DFT results

1. amorphous In-Zn oxide (In:Zn = 5:1), In atom (bonded to 5 O at 2.04 to 2.24 Å), defect-free, quenched sample 4: HSE06 on r2SCAN geometries (remark: such values missed their lab check, which had only other elements; a learned potential made the glass) ¹¹⁵In nuclear quadrupole coupling constant (C_Q) 99 MHz